First-principles data

When Cr<sub>2</sub>Zr<sub>3</sub>C<sub>2</sub>N<sub>3</sub> [I4mm] is calculated with LDA (remark: doubtful: it includes the strain energy of another functional's geometry), the E<sub>f</sub> is -1.2 eV/atom.
We ran r2SCAN on Pb7Se3Te4 [R-3m] (R-3m order with 43% unlike pairs) and found that its E<sub>f</sub> is -0.6 eV/atom.
When ZnHg<sub>3</sub>S<sub>2</sub>Te<sub>2</sub> [P3m1] is calculated with MS2 (remark: doubtful: it includes the strain energy of another functional's geometry), the E<sub>f</sub> is -0.2 eV/atom.
We ran HSE06 on Sn<sub>2</sub>InCuO<sub>6</sub> [R3] (remark: doubtful: it includes the strain energy of another functional's geometry) and found that its E<sub>f</sub> is -1.4 eV/atom.